{"formula": "hexagonal Mn3Sn", "sg": "P6_3/mmc", "xc": "r²SCAN", "remark": "without LO-TO splitting", "highest zone-center phonon frequency [cm⁻¹]": 230}
{"formula": "BaAg", "sg": "Pnma", "xc": "r²SCAN", "remark": "without LO-TO splitting", "highest zone-center phonon frequency [cm⁻¹]": 94}
{"formula": "MnSc2SnO6", "sg": "R3", "xc": "r²SCAN+U", "remark": "without LO-TO splitting", "highest zone-center phonon frequency [cm⁻¹]": 644}
{"formula": "CsCl-type CaPd", "xc": "r²SCAN", "remark": "without LO-TO splitting", "highest zone-center phonon frequency [cm⁻¹]": 156}